First-principles data

Calculations on hexagonal MgIr3 in P6_3/mmc with PBE yield a G-modulus of 61 GPa and a modulus of elasticity in tension of 169 GPa.
With PBEsol, we obtain for scheelite LuCrO4 a crystallographic density Dx of 7.27 g cm⁻³ and a DOS at EF of 0.44 per eV per atom.
Calculations on rhombohedral Sr2Pd3Si in R-3m with r2SCAN yield a formation energy from the elements of -0.7 eV/atom.
With r2SCAN+rVV10, we obtain for GdBiCuO4 in I4mm a formation energy from the elements of -2.1 eV/atom.
Calculations on Zn4Te3S in I-42m with DD-RSH-CAM with spin-orbit coupling yield a calculated difference between the lowest direct and fundamental band gaps (E_dir − Eg) in DD-RSH-CAM of 0.00 eV.
With HSE06, we obtain for Heusler Ru2NbGa in Fm-3m a calculated minimum direct band gap of 0.73 eV.
Calculations on hexagonal Ba3SnN in P6_3/mmc with r2SCAN+rVV10 yield a mean atomic volume of 34 Å^3/atom.
Calculations on triclinic Ba2Lu2O4Te in P-1 with PBE yield a formation energy from the elements of -2.9 eV/atom.
Calculations on cubic Cs2LuRe(CN)6 in Fm-3m with r2SCAN yield a crystallographic density Dx of 3.96 g cm⁻³, a decomposition energy (negative if stable) of -40 meV per atom and an atomisation energy per atom of 6.02 eV/atom.
With r2SCAN, we obtain for PbNb2O6 in Amm2 a total magnetic moment per atom of 0.0 Bohr magnetons per atom.
With PBE, we obtain for orthorhombic Dy2ReOsB4 in Pmc2_1 (remark: 4f moments left out) a total magnetic moment per atom of 0.0 Bohr magnetons per atom.
Calculations on orthorhombic FeCoB in Fmmm with PBEsol yield a smallest principal value of the phonon-limited resistivity tensor at 300 K of 12.43 μΩ cm, an average transport spin polarization P (phonon scattering only) of 67 %, a magnitude of the mean spin polarization P of the phonon-limited conductivity of 67 % and a phonon-limited current spin polarization P, maximized over direction of 74 %.
With r2SCAN+rVV10, we obtain for tetragonal magnesium germanium phosphide (MgGeP2) in P4_12_12 a formation energy from the elements of -0.3 eV/atom.
Calculations on tetragonal CsAgF2 in I4/mcm with r2SCAN+rVV10 yield a formation energy from the elements of -2.0 eV/atom.
With DD-r2SCANH with spin-orbit coupling, we obtain for cubic lead hafnate an offset of the lowest direct gap above the band gap computed with DD-r²SCANH of 0.00 eV.
Calculations on LiCdI3 in P3m1 with vdW-DF3-opt2 yield a calculated difference between the minimum direct gap and the fundamental band gap of the freestanding monolayer of 0.23 eV, a single-layer E_vac − E_VBM (E_vac − EF for a metal) of 6.30 eV, a vacuum level difference across the freestanding monolayer of 1.43 eV, a calculated bulk-to-monolayer band-gap widening of -0.23 eV and a total magnetic moment per area of an isolated single layer of 0 μB per nm².
Calculations on NaGaH4 in I-42m with r2SCAN yield a total magnetic moment per atom of 0.0 Bohr magnetons per atom.
Calculations on orthorhombic Sc2TcO5 in Cmcm with a learned potential, on a structure that the potential relaxed and DFT didn't yield a V_MLIP (MLIP-relaxed geometry, not DFT-relaxed) of 12.76 Å^3/atom, a formation energy from a machine-learning potential on its own relaxed structure without DFT relaxation of -2.962 eV/atom and a ΔE_MLIP vs. competing phases (MLIP-relaxed, not DFT-relaxed) of 98 meV per atom.
With r2SCAN+rVV10, we obtain for rhombohedral AlSbO3 in R-3 a static dielectric constant of 7.
Calculations on orthorhombic CaPd2Cd in Cmmm (no spin) with r2SCAN yield a formation energy from the elements of -0.6 eV/atom.
With r2SCAN, we obtain for cubic Pa3Ni20B6 in Fm-3m a crystallographic density Dx of 10.30 g cm⁻³, a decomposition energy (negative if stable) of 5 meV per atom, an atomisation energy per atom of 5.54 eV/atom and a DOS at EF of 0.61 per eV per atom.
Calculations on triclinic MnWO3F3 in P1 with r2SCAN+U yield a bulk modulus B of 35 GPa.
With r2SCAN, we obtain for orthorhombic beryllium carbonate (BeCO3) in Ama2 a crystallographic density Dx of 2.22 g cm⁻³ and an atomisation energy per atom of 6.03 eV/atom.
Calculations on tetragonal Fe7Rh2Ga in P4/mmm (double counting: fixed, kelvin: 600) with PBEsol+DMFT at 600 K with a fixed double counting, paramagnetic yield a DMFT spectral gap in the paramagnetic state of 0.0 eV, a largest long-lived local moment of the paramagnet along a single axis from dynamical mean-field theory of 2.6 μ_B and a largest unscreened (instantaneous) local moment along one axis within DMFT of 2.79 μ_B.